First-principles data

Task: estimate the r²SCAN with semicore states result for an In atom (bonded to 5 O at 2.05 to 2.24 Å) in amorphous In-Ga-Zn-O (In:Ga:Zn = 2:3:1) (quenched structure 4, no defects) (remark: such values missed their lab check, which had only other elements; a learned potential made the glass).
Answer: ¹¹⁵In nuclear quadrupole coupling constant (C_Q) 144 MHz

Task: estimate the DFT (r2SCAN) result for an In atom (with a share of the trapped electrons; neighbours O at 2.18, 2.24 and 2.33 Å; nearest metal Zn at 3.04 Å; 1.95 Å from the defect) at an O vacancy holding one H (charge -1; as H on metal; the missing O was bonded to 3 In; nearest metals In at 1.9 Å, In at 2.2 Å, In at 2.2 Å, Zn at 3.5 Å and Zn at 3.5 Å) in amorphous In-Ga-Zn-O (In:Ga:Zn = 3:1:2) (remark: such values missed their lab check, which had only other elements; a learned potential made the glass; it may ionize in a larger cell; metals trap two of the electrons, and in HSE06 such forms are almost never as stable as charge +1; includes a lasting rearrangement of the glass).
Answer: ¹¹⁵In nuclear quadrupole coupling constant (C_Q) 179 MHz and electric field gradient asymmetry parameter 0.51

Task: estimate the HSE06 on r²SCAN geometries result for an In atom (neighbours O at 2.11, 2.12, 2.12 and 2.13 Å; H at 2.05 Å; nearest metal In at 3.27 Å; 2.05 Å from the defect) at interstitial H (charge -1; as H on metal; nearest metals In at 2.0 Å, In at 2.1 Å, In at 2.4 Å, In at 2.8 Å and In at 3.3 Å) in In₂O₃ with an amorphous structure (remark: such values missed their lab check, which had only other elements; a learned potential made the glass; usually not the lowest form at this charge).
Answer: ¹¹⁵In nuclear quadrupole coupling constant (C_Q) 305 MHz and electric field gradient asymmetry parameter 0.30

Task: estimate the HSE06 on r²SCAN geometries result for an In atom (bonded to 6 O; to 5 O without the defect; 3.45 Å from the defect) at interstitial H (charge -1; as a hydroxyl; nearest metals Zn at 2.6 Å, In at 2.7 Å, In at 3.0 Å, In at 3.1 Å and In at 3.1 Å) in amorphous In-Ga-Zn-O (In:Ga:Zn = 2:1:1) (remark: such values missed their lab check, which had only other elements; a learned potential made the glass; metals trap two of the electrons, and in HSE06 such forms are almost never as stable as charge +1; includes a lasting rearrangement of the glass).
Answer: ¹¹⁵In nuclear quadrupole coupling constant (C_Q) 201 MHz

Q: What does DFT (r2SCAN) give for an In atom (bonded to 7 O; 3.94 Å from the defect) at an O vacancy (charge +2; the missing O was bonded to 4 In; nearest metals In at 2.3 Å, In at 2.3 Å, In at 2.5 Å, In at 2.7 Å and Ga at 3.8 Å) in a-InGaO (In:Ga = 2:1) (remark: such values missed their lab check, which had only other elements; a learned potential made the glass)?
A: The ¹¹⁵In nuclear quadrupole coupling constant (C_Q) is -266 MHz and the electric field gradient asymmetry parameter is 0.56.

Q: What does LAK on r²SCAN geometries give for an In atom (bonded to 6 O at 2.08 to 2.23 Å) in a-InGaO (In:Ga = 1:5) (quenched structure 4, no defects) (remark: such values missed their lab check, which had only other elements; a learned potential made the glass)?
A: The ¹¹⁵In nuclear quadrupole coupling constant (C_Q) is 154 MHz.

Q: What does r²SCAN with semicore states give for an In atom (bonded to 5 O at 2.11 to 2.26 Å) in amorphous In-Ga-Zn-O (In:Ga:Zn = 3:1:1) (quenched structure 6, no defects) (remark: such values missed their lab check, which had only other elements; a learned potential made the glass)?
A: The ¹¹⁵In nuclear quadrupole coupling constant (C_Q) is 370 MHz.

Task: estimate the HSE06 on r²SCAN geometries result for an In atom (bonded to 6 O; 3.99 Å from the defect) at an O vacancy with one H 4.1 Å away (charge +1; as H on metal; the missing O was bonded to 4 In; the metals nearest to the vacant site are In at 2.2 Å, In at 2.3 Å, In at 2.5 Å, In at 2.7 Å and Zn at 2.9 Å) in a-InZnO (In:Zn = 5:1) (remark: such values missed their lab check, which had only other elements; a learned potential made the glass).
Answer: ¹¹⁵In nuclear quadrupole coupling constant (C_Q) -109 MHz

Task: estimate the DFT (r2SCAN) result for an In atom (bonded to 5 O; 3.74 Å from the defect) at interstitial H (charge -1; as H on metal; nearest metals Zn at 1.6 Å, In at 1.9 Å, In at 2.8 Å, Ga at 3.1 Å and In at 3.4 Å) in amorphous In-Ga-Zn oxide (In:Ga:Zn = 3:2:1) (remark: such values missed their lab check, which had only other elements; a learned potential made the glass; usually not the lowest form at this charge; includes a lasting rearrangement of the glass; the sign means little, as η is near 1).
Answer: ¹¹⁵In nuclear quadrupole coupling constant (C_Q) -138 MHz and electric field gradient asymmetry parameter 0.95

Task: estimate the DFT (r2SCAN) result for an In atom (bonded to 5 O; 3.42 Å from the defect) at an O vacancy holding one H (charge -1; as H on metal; the missing O was bonded to 4 In; nearest metals In at 2.0 Å, In at 2.3 Å, In at 2.3 Å, In at 2.3 Å and In at 3.6 Å) in a-InGaO (In:Ga = 3:1) (remark: such values missed their lab check, which had only other elements; a learned potential made the glass; it may ionize in a larger cell; metals trap two of the electrons, and in HSE06 such forms are almost never as stable as charge +1).
Answer: ¹¹⁵In nuclear quadrupole coupling constant (C_Q) 299 MHz and electric field gradient asymmetry parameter 0.57

Task: estimate the HSE06 on r²SCAN geometries result for an In atom (bonded to 5 O and 1 H; to 6 O without the defect; 2.10 Å from the defect) at an O vacancy holding one H (charge +1; as H on metal; the missing O was bonded to 2 In and 1 Ga; nearest metals Ga at 1.7 Å, In at 2.1 Å, In at 2.3 Å, Ga at 3.4 Å and Ga at 3.5 Å) in a-InGaO (In:Ga = 1:2) (remark: such values missed their lab check, which had only other elements; a learned potential made the glass).
Answer: ¹¹⁵In nuclear quadrupole coupling constant (C_Q) 163 MHz

Task: estimate the HSE06 on r²SCAN geometries result for an In atom (bonded to 5 O and 1 H; to 6 O without the defect; 1.95 Å from the defect) at interstitial H (charge -1; as H on metal; nearest metals Zn at 1.7 Å, In at 2.0 Å, Zn at 2.7 Å, In at 2.8 Å and Zn at 2.9 Å) in a-InZnO (In:Zn = 1:2) (remark: such values missed their lab check, which had only other elements; a learned potential made the glass; usually not the lowest form at this charge; includes a lasting rearrangement of the glass).
Answer: ¹¹⁵In nuclear quadrupole coupling constant (C_Q) 109 MHz

Task: estimate the r²SCAN with semicore states result for an In atom (bonded to 5 O at 2.02 to 2.55 Å) in amorphous In-Ga-Zn oxide (In:Ga:Zn = 5:1:6) (defect-free, quenched sample 6) (remark: such values missed their lab check, which had only other elements; a learned potential made the glass).
Answer: ¹¹⁵In nuclear quadrupole coupling constant (C_Q) -445 MHz

Task: estimate the LAK on r²SCAN geometries result for an In atom (bonded to 5 O at 2.09 to 2.18 Å) in a-InGaO (In:Ga = 1:1) (quenched structure 6, no defects) (remark: such values missed their lab check, which had only other elements; a learned potential made the glass).
Answer: ¹¹⁵In nuclear quadrupole coupling constant (C_Q) -118 MHz

Task: estimate the DFT (r2SCAN) result for an In atom (bonded to 6 O; 2.43 Å from the defect) at interstitial H (charge -1; as a hydroxyl; nearest metals In at 2.4 Å, In at 2.6 Å, Zn at 2.7 Å, Zn at 2.7 Å and In at 2.8 Å) in a-InZnO (In:Zn = 2:1) (remark: such values missed their lab check, which had only other elements; a learned potential made the glass; it may ionize in a larger cell; metals trap two of the electrons, and in HSE06 such forms are almost never as stable as charge +1).
Answer: ¹¹⁵In nuclear quadrupole coupling constant (C_Q) 110 MHz and electric field gradient asymmetry parameter 0.64

Task: estimate the LAK on r²SCAN geometries result for an In atom (bonded to 4 O and 1 H; to 5 O without the defect; 1.95 Å from the defect) at an O vacancy holding one H (charge +1; as H on metal; the missing O was bonded to 2 In and 1 Ga; nearest metals In at 1.9 Å, In at 2.1 Å, Ga at 2.8 Å, Zn at 3.3 Å and Ga at 3.4 Å) in amorphous In-Ga-Zn-O (In:Ga:Zn = 1:3:2) (remark: such values missed their lab check, which had only other elements; a learned potential made the glass).
Answer: ¹¹⁵In nuclear quadrupole coupling constant (C_Q) 297 MHz

Task: estimate the LAK on r²SCAN geometries result for an In atom (bonded to 5 O; 3.35 Å from the defect) at an O vacancy (charge 0; the missing O was bonded to 2 Ga and 1 Zn; nearest metals Ga at 1.6 Å, Zn at 1.7 Å, Ga at 2.2 Å, Ga at 2.6 Å and In at 3.3 Å) in amorphous In-Ga-Zn-O (In:Ga:Zn = 1:4:1) (remark: such values missed their lab check, which had only other elements; a learned potential made the glass; the sign means little, as η is near 1).
Answer: ¹¹⁵In nuclear quadrupole coupling constant (C_Q) 176 MHz

Q: What does r²SCAN with semicore states give for an In atom (bonded to 5 O at 2.01 to 2.27 Å) in amorphous In-Ga-Zn oxide (In:Ga:Zn = 1:2:1) (defect-free, quenched sample 6) (remark: such values missed their lab check, which had only other elements; a learned potential made the glass)?
A: The ¹¹⁵In nuclear quadrupole coupling constant (C_Q) is -158 MHz.

Task: estimate the HSE06 on r²SCAN geometries result for an In atom (bonded to 5 O; 1.79 Å from the defect) at an O vacancy with one H 3.5 Å away (charge -1; as H on metal; the missing O was bonded to 2 In and 1 Ga; the metals nearest to the vacant site are In at 1.7 Å, In at 1.8 Å, In at 2.1 Å, In at 3.0 Å and In at 3.6 Å) in amorphous In-Ga-Zn-O (In:Ga:Zn = 4:1:1) (remark: such values missed their lab check, which had only other elements; a learned potential made the glass; it may ionize in a larger cell; metals trap two of the electrons, and in HSE06 such forms are almost never as stable as charge +1).
Answer: ¹¹⁵In nuclear quadrupole coupling constant (C_Q) 129 MHz

Q: What does LAK on r²SCAN geometries give for an In atom (bonded to 6 O; 3.58 Å from the defect) at an O vacancy (charge 0; the missing O was bonded to 3 In and 1 Zn; nearest metals In at 1.7 Å, Zn at 1.9 Å, In at 2.5 Å, In at 2.6 Å and In at 3.2 Å) in amorphous In-Ga-Zn-O (In:Ga:Zn = 2:1:3) (remark: such values missed their lab check, which had only other elements; a learned potential made the glass; includes a lasting rearrangement of the glass)?
A: The ¹¹⁵In nuclear quadrupole coupling constant (C_Q) is -147 MHz.

Task: estimate the LAK on r²SCAN geometries result for an In atom (bonded to 6 O; 3.68 Å from the defect) at interstitial H (charge -1; as a hydroxyl; nearest metals Zn at 2.5 Å, In at 2.5 Å, Zn at 2.6 Å, In at 2.7 Å and Zn at 2.7 Å) in a-InZnO (In:Zn = 1:3) (remark: such values missed their lab check, which had only other elements; a learned potential made the glass; it may ionize in a larger cell; metals trap two of the electrons, and in HSE06 such forms are almost never as stable as charge +1).
Answer: ¹¹⁵In nuclear quadrupole coupling constant (C_Q) 130 MHz

Q: What does DFT (r2SCAN) give for an In atom (bonded to 4 O; to 5 O without the defect; 2.54 Å from the defect) at an O vacancy (charge +2; the missing O was bonded to 1 In and 2 Zn; nearest metals Zn at 2.1 Å, Zn at 2.1 Å, In at 2.5 Å, In at 3.4 Å and Zn at 3.5 Å) in a-InZnO (In:Zn = 1:1) (remark: such values missed their lab check, which had only other elements; a learned potential made the glass)?
A: The ¹¹⁵In nuclear quadrupole coupling constant (C_Q) is 249 MHz and the electric field gradient asymmetry parameter is 0.26.

Task: estimate the LAK on r²SCAN geometries result for an In atom (bonded to 6 O; 2.80 Å from the defect) at an O vacancy with one H 3.1 Å away (charge -1; as H on metal; the missing O was bonded to 4 In; the metals nearest to the vacant site are In at 1.7 Å, In at 1.9 Å, In at 2.2 Å, In at 3.1 Å and In at 3.7 Å) in amorphous In-Ga-Zn oxide (In:Ga:Zn = 10:1:1) (remark: such values missed their lab check, which had only other elements; a learned potential made the glass; it may ionize in a larger cell; metals trap two of the electrons, and in HSE06 such forms are almost never as stable as charge +1).
Answer: ¹¹⁵In nuclear quadrupole coupling constant (C_Q) 321 MHz